Compound; System; Functional; Remark; Result
free-standing brookite TiO₂(210) slab with 4 cation layers; reference cell for hkl: 9.2 × 5.4 × 5.1 Å, adsorbate loading per face: 4 HF per 73 Å²; r²SCAN+rVV10; not checked against measurements; "change from the bulk in the spacing between cation layers 1 and 2 (counted from the surface, mean of both faces) 0.1 %; change from the bulk in the spacing between cation layers 2 and 3 (counted from the surface, mean of both faces) 0.3 %"
free-standing (211) slab of antipolar orthorhombic (Pbca) Hf₀.₅Zr₀.₅O₂ with 5 cation layers; +1.5% equibiaxial strain, adsorbate-free, plane-by-plane Hf/Zr alternation, hkl relative to a 10.0 × 5.2 × 5.1 Å cell; r²SCAN+rVV10; "this method missed its lab check; it may have no barrier to the lower form; only metastable"; "change from the bulk in the spacing between cation layers 1 and 2 (counted from the face with the higher vacuum level) 0.2 %; change from the bulk in the spacing between cation layers 2 and 3 (counted from the face with the higher vacuum level) 0.1 %; change from the bulk in the spacing between cation layers 3 and 4 (counted from the face with the higher vacuum level) 0.1 %; change from the bulk in the spacing between cation layers 4 and 5 (counted from the face with the higher vacuum level) 0.3 %"